Calculated properties

| Formula | Space group | System | Method | Remark | Result |
|---|---|---|---|---|---|
| Hf₄AuHgC₂ | P6̄m2 | - | TPSS | - | near-Fermi-level density of states (DOS, window half-width ≈ 0.2 eV) 0.518 states/eV per atom |
| Ru₇Pb₃ | C2/m | - | rMS-RPBEl | - | near-Fermi-level density of states (DOS, window half-width ≈ 0.2 eV) 1.171 states/eV per atom |
| BaCuTe₂ | P4/nmm | - | HSE06 hybrid DFT | - | near-Fermi-level density of states (DOS, window half-width ≈ 0.2 eV) 0.165 states/eV per atom |
| Mg₂Ni₃Si | R3̄m | -3% uniaxial strain parallel to [0001] | MS2 | - | near-Fermi-level density of states (DOS, window half-width ≈ 0.2 eV) 0.353 states/eV per atom |
| ZrAu₄ | I4/m | biaxially strained by +2% in the (001) plane, cell otherwise fixed | r2SCAN+SOC | - | near-Fermi-level density of states (DOS, window half-width ≈ 0.2 eV) 0.348 states/eV per atom; strain energy per atom 13.74 meV per atom; mean in-plane normal stress in the tension-positive convention 5.848 GPa |
| AgHgAl₂O₄ | P6̄m2 | - | SCAN | - | near-Fermi-level density of states (DOS, window half-width ≈ 0.2 eV) 0.385 states/eV per atom |
| Zr₂AuNiCu₂In₂ | P4̄m2 | - | AM05 | - | near-Fermi-level density of states (DOS, window half-width ≈ 0.2 eV) 0.238 states/eV per atom |
| HfPtCuIn | F4̄3m | - | DFT (PBEsol) | - | near-Fermi-level density of states (DOS, window half-width ≈ 0.2 eV) 0.365 states/eV per atom; mean magnitude of the group velocity on the Fermi surface 4.719 10⁵ m/s; arithmetic mean of the Voigt and Reuss shear moduli 40.39 GPa; E_VRH 112.1 GPa; c11 184.2 GPa; c12 157.9 GPa |
| WRh₄Al₃ | I4/mmm | - | DFT (PBEsol) | - | near-Fermi-level density of states (DOS, window half-width ≈ 0.2 eV) 0.877 states/eV per atom |
| Pb2CaNP | P4/mmm | - | r2SCAN meta-GGA | - | near-Fermi-level density of states (DOS, window half-width ≈ 0.2 eV) 0.359 states/eV per atom |
| Zr₈OsRu | P1̄ | -1.6% uniaxial strain parallel to [001] | HSE06 hybrid DFT | - | near-Fermi-level density of states (DOS, window half-width ≈ 0.2 eV) 0.812 states/eV per atom; strain energy per atom 3.225 meV per atom; tension-positive uniaxial stress -3.321 GPa |
| Ba₂CoAuN | P4/mmm | (001) biaxial strain, ε = +0.5% | MGGAC | - | near-Fermi-level density of states (DOS, window half-width ≈ 0.2 eV) 0.454 states/eV per atom |
| Ta5RuGe2 | P-4m2 | on the lattice of V5RuGe2 | HSE06 hybrid DFT | - | near-Fermi-level density of states (DOS, window half-width ≈ 0.2 eV) 0.230 states/eV per atom |
| Y2Fe3CoGe4 | C222 | - | r2SCAN meta-GGA | - | near-Fermi-level density of states (DOS, window half-width ≈ 0.2 eV) 0.677 states/eV per atom; spin polarisation of the electronic states near the Fermi level -34.92 %; maximum local spin moment 2.363 μB |
| TiPdGe | P6̄2m | - | optB88-vdW | - | near-Fermi-level density of states (DOS, window half-width ≈ 0.2 eV) 0.540 states/eV per atom |
| Nb₂WSiGe₅ | C2 | - | DFT-LDA | - | near-Fermi-level density of states (DOS, window half-width ≈ 0.2 eV) 0.345 states/eV per atom |
| CrB-type ScSi | Cmcm | - | rSCAN | - | near-Fermi-level density of states (DOS, window half-width ≈ 0.2 eV) 0.481 states/eV per atom; mean magnitude of the group velocity on the Fermi surface 4.668 10⁵ m/s |
| Cr₄BC | I422 | (001) biaxial strain, ε = +0.8% | AM05 | - | near-Fermi-level density of states (DOS, window half-width ≈ 0.2 eV) 0.854 states/eV per atom |
| RuO₂ | C2/m | (001) biaxial strain, ε = +1% | r2SCAN meta-GGA | - | near-Fermi-level density of states (DOS, window half-width ≈ 0.2 eV) 0.513 states/eV per atom; strain energy per atom 1.546 meV per atom; mean in-plane normal stress in the tension-positive convention 2.356 GPa |
| ordered Ge₁.₅Si₀.₅C | Cm | external pressure of 2.5 GPa | DFT (PBEsol) | - | near-Fermi-level density of states (DOS, window half-width ≈ 0.2 eV) 0.119 states/eV per atom |
| YZn₂Al | P6₃/mmc | lattice parameters set to YPd₂Al values | DFT (PBEsol) | - | near-Fermi-level density of states (DOS, window half-width ≈ 0.2 eV) 0.221 states/eV per atom; arithmetic mean of the Voigt and Reuss shear moduli 47.83 GPa; E_VRH 120.1 GPa; c11 151.6 GPa; c12 65.16 GPa; c13 52.80 GPa |
| ErSc₂Ga₄ | I4/mmm | - | r2SCAN meta-GGA | doubtful | near-Fermi-level density of states (DOS, window half-width ≈ 0.2 eV) 1.245 states/eV per atom; spin polarisation of the electronic states near the Fermi level -50.29 % |
| 3R-NbS₂ | R3m | external pressure of 2 GPa | rev-vdW-DF2 | - | near-Fermi-level density of states (DOS, window half-width ≈ 0.2 eV) 0.911 states/eV per atom; mean magnitude of the group velocity on the Fermi surface 2.407 10⁵ m/s |
| AgInSn | C2/m | +2% uniaxial strain along [001], other dimensions held | mBEEF | - | near-Fermi-level density of states (DOS, window half-width ≈ 0.2 eV) 0.454 states/eV per atom |